DFT results

Within r2SCAN on r2SCAN+rVV10 geometries, the adsorbed product of the step O-H* + Ti(OiPr)4 → O-Ti(OiPr)3* + iPrOH on hydroxylated α-Al2O3(0001) slab carrying 15.3 bridging OH groups per square nanometer of surface (coverage = 0.73/nm2) (remark: the product may have lower forms) is found to have a ΔE_vac relative to the adsorbate-free surface of 0.27 eV.